HSE06 run on SnHf2GeO8 [P2/m, monoclinic] finished: calculated energy gap = 3.71 eV
PBEsol run on BiSbO4 (bismuth antimonate) [Cmmm, orthorhombic], external pressure of 8 GPa finished: calculated energy gap = 0.80 eV
r²SCAN0 run on Zn2TiSnO6 [R3], +1.5% uniaxial strain along [0001] finished: calculated energy gap = 5.41 eV
HSE06@PBE run on MgS (magnesium sulphide) [P6_3mc, hexagonal] finished: calculated energy gap = 4.36 eV